Crystal; Symmetry; System; Theory; Remark; Result
a-InGaO (In:Ga = 1:1); -; O atom (bonded to 1 In and 3 Ga at 1.97 to 2.51 Å), defect-free, quenched sample 8; r2SCAN with semicore states; "such values missed their lab check; a learned potential made the glass"; quadrupole coupling C_Q of ¹⁷O 3.98 MHz
orthorhombic Ta₃N₅ (tritantalum pentanitride); Cmcm, orthorhombic; Se_N, on the 8f site with 3 Ta neighbours at a mean 2.01 Å; DD-RSH-CAM; -; "distance from the Se atom to its nearest neighbour, N (charge +5) 1.82 Å; displacement of the Se atom from the lattice site (charge +5) 2.06 Å; distance from the Se atom to its nearest neighbour, N (charge +3) 1.95 Å; displacement of the Se atom from the lattice site (charge +3) 1.54 Å; distance from the Se atom to its nearest neighbour, Ta (charge +1) 2.46 Å; displacement of the Se atom from the lattice site (charge +1) 1.00 Å"
Si–O bond-breaking reaction of H₃PO₄ with the hafnium silicate cluster Si(OH)₃-OHf(OH)₃ in water; -; 3 further explicit waters, etchant at 1 mol/L, associative path; ωB97M-V/C-PCM//B3LYP-D4; "this method missed its lab check; includes the metal's uptake of water; the metal may hold too few waters; forms with a further bridge, which can be much lower, were left out"; Gibbs energy of the fourth transition state relative to the separated reactants (Si-O breaks, 25 °C) -12.7 kJ/mol
interstitial hydrogen in amorphous tin zinc oxide (Sn:Zn = 1:1); -; 155-atom sample no. 5, Fermi level at the conduction band minimum, against ½H2; HSE; "a learned potential made the glass; the activation energy is too high, to judge by measurements on In-Ga-Zn oxides"; lowest formation energy plus long-range migration barrier (charge +1) 0.10 eV